Computed values

We ran rev-vdW-DF2 on chromium tantalum sulfide (CrTaS4) (No. 187) and found that its volume is 18 Å³ per atom.